{"compound": "I/Al(110) with 1.1 I atoms nm⁻² adsorbed on the originally clean surface", "system": "0.90 nm² surface cell", "method": "r2SCAN+rVV10", "remark": "from a provisional projection", "mean ICOHP of the intact back bonds to Al before the modification (surface Al bonded to 1 I of the added atoms) [eV]": -2.21, "mean ICOHP of the intact back bonds to Al after the modification (surface Al bonded to 1 I of the added atoms) [eV]": -2.07}